Computed values

With r2SCAN+rVV10, we obtain for trigonal PtCu$_2$P$_2$ (P-3m1, no. 164) a V/N of 14.2 Å³ per atom.
With r2SCAN+rVV10, we obtain for La2FeS4 (Pnma) a largest atom-resolved magnetic moment of 3.24 μB, a saturation magnetization of 0.00 T and a lowest energy among non-FM spin configurations, referenced to FM of -22 meV per magnetic atom.
With r2SCAN+rVV10, we obtain for orthorhombic Cr$_2$Se$_2$S (Pna2$_1$, no. 33) a largest atom-resolved magnetic moment of 2.89 μB, a saturation magnetization of 0.76 T and a lowest energy among non-FM spin configurations, referenced to FM of 21 meV per magnetic atom.
With r2SCAN, we obtain for trigonal ZnGaAlO$_4$ (P3m1, no. 156) a ρ$_{calc}$ of 5.22 g/cm³, a ΔE vs. competing phases of 196 meV atom⁻¹ and a cohesive energy E$_c$ of 5.01 eV/atom.
With r2SCAN, we obtain for V2ZnSi3 (P4/mmm) a largest atom-resolved magnetic moment of 0.74 μB, a saturation magnetization of 0.00 T, a modulus of the electron spin polarization P(E$_F$) of 0.00 % and a lowest energy among non-FM spin configurations, referenced to FM of -21 meV per magnetic atom.
With r2SCAN, we obtain for orthorhombic FePd$_2$Ge$_3$ (Pnma, no. 62) a largest atom-resolved magnetic moment of 2.01 μB, a saturation magnetization of 0.00 T, a modulus of the electron spin polarization P(E$_F$) of 0.00 % and a lowest energy among non-FM spin configurations, referenced to FM of -70.8 meV per magnetic atom.
With r2SCAN, we obtain for hexagonal ScRhCu$_2$ (P6$_3$mc, no. 186) a total magnetic moment per atom of 0.00 μB per atom.
Calculations on trigonal bismuth niobate (BiNbO$_4$) (P3$_1$21, no. 152) with r2SCAN yield an E$_{form}$ of -2.15 eV/atom.
With r2SCAN, we obtain for hexagonal Al$_3$C$_2$N (P6$_3$mc, no. 186) a ρ$_{calc}$ of 3.08 g/cm³, a ΔE vs. competing phases of 400 meV atom⁻¹ and a cohesive energy E$_c$ of 5.40 eV/atom.
Calculations on orthorhombic AgScMoO$_5$ (Pnma, no. 62) with r2SCAN yield a total magnetic moment per atom of 0.00 μB per atom.
With r2SCAN, quasi-harmonic to first order, we obtain for monoclinic LuZrO$_3$F (P2$_1$, no. 4) a mean linear thermal expansion coefficient at 300 K from r2SCAN of 7.3 ×10⁻⁶ K⁻¹, a mean linear CTE (300–1000 K, r2SCAN) of 8.6 ×10⁻⁶ K⁻¹, a r2SCAN Grüneisen parameter γ at 300 K of 1.44 and a (∂P/∂T)_V at 300 K (r2SCAN) of 3.91 MPa/K.
Calculations on orthorhombic YSc$_2$Ge (Cmcm, no. 63) with r2SCAN yield a largest atom-resolved magnetic moment of 0.35 μB, a saturation magnetization of 0.00 T, a modulus of the electron spin polarization P(E$_F$) of 0.00 % and a lowest energy among non-FM spin configurations, referenced to FM of -31 meV per magnetic atom.
Calculations on rhombohedral BaLaO$_2$ (R-3m, no. 166) with r2SCAN yield a V/N of 18.9 Å³ per atom.
Calculations on hexagonal molybdenum dinitride (MoN$_2$) (P-6m2, no. 187) with r2SCAN yield a V/N of 9.4 Å³ per atom.
Calculations on orthorhombic MnSnVO$_6$ (Pca2$_1$, no. 29) with r2SCAN+U+rVV10 (remark: the magnetic order is undecided) yield a total magnetic moment per atom of 0.44 μB per atom.
With r2SCAN, we obtain for Al3BC3 (P63/mmc) a total magnetic moment per atom of 0.00 μB per atom.